Computed values

Within r2SCAN+rVV10, the reaction Si3H8(g) → SiH(SiH3)2* + H* (dissociative adsorption) at facing atoms of two dimer rows (bare Si and bare Si) on (2×1) reconstruction of clean Si(001) (computational cell spanning 2.36 nm^2) (remark: a state with two lone dangling bonds may have a lower, spin-polarized form) is found to have a length of the new Si-Si bond in the product of 2.33 Å and an equilibrium length of the product's newly created H-Si bond of 1.49 angstrom.